Calculated properties

When the (33-1) surface of InAlSe3 (Cc) is calculated with r2SCAN, the surface energy is 0.42 J/m2.

When YGe (Cmcm, No. 63) is calculated with r2SCAN, the magnetic moment is 0.04 μB/atom.

When SrSnF4 (P4/nmm, No. 129) is calculated with r²SCAN+rVV10, the magnetic moment is 0.00 μB/atom.

When CuCdAl2Si3BN8 (Pc) is calculated with HSE06, the calculated band gap is 3.66 eV.